## 1T-TaS2, two-dimensional crystal, number of layers: 3
vdW-DF-cx results
density of states within about 0.2 eV of the Fermi level: 0.545 states/eV per atom

## Ag2SbTe2Se (010) (Cmc21, No. 36), d_slab = 10.8 Å
HSE06 results
density of states within about 0.2 eV of the Fermi level: 0.205 states/eV per atom

## Ta6RhPt5 (001) (Immm, No. 71), d_slab = 5.9 Å
r2SCAN results
density of states within about 0.2 eV of the Fermi level: 0.698 states/eV per atom

## SrPdAs (P63/mmc, No. 194)
OFR2 results
density of states within about 0.2 eV of the Fermi level: 0.686 states/eV per atom

## ScZnIn2, (001) film, about 7 Å thick ({0001} on the underlying hexagonal axes), with Hg for the outermost In
PBEsol results
density of states within about 0.2 eV of the Fermi level: 0.573 states/eV per atom

## CaZnGa3 (I4mm, No. 107)
PBEsol results
density of states within about 0.2 eV of the Fermi level: 0.217 states/eV per atom
shear modulus (Hill average): 34.03 GPa
Young's modulus (Hill average): 86.57 GPa
elastic constant C11: 93.17 GPa
elastic constant C12: 46.49 GPa
elastic constant C13: 39.77 GPa

## RhPt3 (P4/mmm), (110) surface, 7.8 Å film
r2SCAN results
remark: doubtful
density of states within about 0.2 eV of the Fermi level: 1.696 states/eV per atom

## WRu3Al2, film with its surfaces parallel to the (110) planes, around 8 Å thick, {110} surface in the parent cubic setting, substitutional Ga on the outermost Al sites
HISS results
density of states within about 0.2 eV of the Fermi level: 0.359 states/eV per atom